Computed values

Task: estimate the rev-vdW-DF2 result for HfZrVSe6 (space group P312, #149).
Answer: formation energy -1.1 eV/atom